First-principles data

Pt3Si (space group C2/m), (010) surface, 11.7 Å film by vdW-DF2 → work function 5.6 eV